(0001) plane of low quartz (α-SiO2) with a silanol number of 9.7 OH/nm² (all geminal), ordered monolayer of the aminosilane C16H37NSi (O-H* + R-SiMe2(NMe2) → O-SiMe2R* + HNMe2, R = dodecyl), 3.25 × 10¹⁴ molecules/cm², 2 per cell
functional: optB88-vdW on rev-vdW-DF2 geometries
remark: this kind of calculation missed its lab check; such changes were mostly too negative
Φ_coated − Φ_uncoated (step in E_vac at zero band bending): -1.35 eV

clean (-111) surface of monoclinic HfO2, ordered monolayer of the carboxylic acid C12H22O2 (R-COOH → RCOO* + H*, R = undec-10-enyl, H* on a surface anion), 4.58 × 10¹⁴ molecules/cm², 2 per cell
functional: BEEF-vdW on rev-vdW-DF2 geometries
remark: this kind of calculation missed its lab check; such changes were mostly too negative
Φ_coated − Φ_uncoated (step in E_vac at zero band bending): -1.12 eV

bare Cu(111), ordered monolayer of the phosphonic acid C10H6F17O3P (R-PO(OH)2 → RPO3H* + ½ H2, R = 1H,1H,2H,2H-perfluorodecyl), 3.04 molecules per nm², 1 per cell
functional: r2SCAN+rVV10 on rev-vdW-DF2 geometries
remark: this kind of calculation missed its lab check; such changes were mostly too negative
ΔWF upon coating: 0.11 eV

bare Cu2O(111), ordered monolayer of the amine C4H11N (R-NH2 → RNH2*, R = butyl), 4.84 molecules per nm², 3 per cell
functional: rev-vdW-DF2
remark: this kind of calculation missed its lab check; such changes were mostly too negative; a non-stoichiometric surface may be more stable; not every molecule is bonded to the surface; includes a rearrangement of the surface
Φ_coated − Φ_uncoated (step in E_vac at zero band bending): -2.50 eV

clean (001) surface of monoclinic WO3, ordered monolayer of the amine C6H7N (R-NH2 → RNH2*, R = phenyl), 3.69 × 10¹⁴ molecules/cm², 2 per cell
functional: r2SCAN+rVV10 on rev-vdW-DF2 geometries
remark: this kind of calculation missed its lab check; such changes were mostly too negative
Φ_coated − Φ_uncoated (step in E_vac at zero band bending): -1.69 eV

bare (111)-oriented silver surface, ordered monolayer of the phosphonic acid C8H19O3P (R-PO(OH)2 → RPO3H* + ½ H2, R = octyl), 3.47 × 10¹⁴ molecules/cm², 1 per cell
functional: rev-vdW-DF2
remark: this kind of calculation missed its lab check; such changes were mostly too negative
ΔWF upon coating: -0.61 eV

clean α-Al2O3(0001) surface, ordered monolayer of the phosphonic acid C10H6F17O3P (R-PO(OH)2 → RPO3H* + H*, R = 1H,1H,2H,2H-perfluorodecyl, H* on a surface anion), 3.41 × 10¹⁴ molecules/cm², 2 per cell
functional: rev-vdW-DF2
remark: this kind of calculation missed its lab check; such changes were mostly too negative; protons moved, so the layer isn't quite the equation's product; includes a rearrangement of the surface
Φ_coated − Φ_uncoated (step in E_vac at zero band bending): 1.47 eV

bare (110)-oriented tungsten surface, ordered monolayer of the alkyne C20H38 (R-C≡CH → RCC* + ½ H2, R = octadecyl), 3.54 × 10¹⁴ molecules/cm², 1 per cell
functional: optB88-vdW on rev-vdW-DF2 geometries
remark: this kind of calculation missed its lab check; such changes were mostly too negative; noisy by about 0.05 eV
ΔWF upon coating: -1.04 eV

bare Mo(110), ordered monolayer of the phosphonic acid C6H6F9O3P (R-PO(OH)2 → RPO3H* + ½ H2, R = 1H,1H,2H,2H-perfluorohexyl), 3.58 molecules per nm², 1 per cell
functional: r2SCAN+rVV10 on rev-vdW-DF2 geometries
remark: this kind of calculation missed its lab check; such changes were mostly too negative
ΔWF upon coating: -0.24 eV

bare (0001)-oriented cobalt surface, ordered monolayer of the carboxylic acid C5H10O2 (R-COOH → RCOO* + ½ H2, R = butyl), 4.76 × 10¹⁴ molecules/cm², 1 per cell
functional: optB88-vdW on rev-vdW-DF2 geometries
remark: this kind of calculation missed its lab check; such changes were mostly too negative; noisy by about 0.05 eV
ΔWF upon coating: -1.58 eV

bare Ru(0001), ordered monolayer of the alkyne C8H6 (R-C≡CH → RCC* + ½ H2, R = phenyl), 4.54 molecules per nm², 2 per cell
functional: rev-vdW-DF2
remark: this kind of calculation missed its lab check; such changes were mostly too negative
ΔWF upon coating: -1.28 eV

OH/NH-terminated β-Si3N4(0001) (6.0 and 6.0 nm⁻², respectively), ordered monolayer of the aminosilane C15H35NSi (O-H* + R-SiMe2(NMe2) → O-SiMe2R* + HNMe2, R = undecyl), 2 × 10¹⁴ molecules/cm², 1 per cell
functional: optB88-vdW on rev-vdW-DF2 geometries
remark: this kind of calculation missed its lab check; such changes were mostly too negative
Φ_coated − Φ_uncoated (step in E_vac at zero band bending): -1.01 eV